Simulation summary

r²SCAN predicts that SnWO5 (space group Pm) (+1.5% biaxial strain in the (010) plane) has a strain energy of 5.597 meV per atom and a mean in-plane normal stress in the tension-positive convention of 4.534 GPa.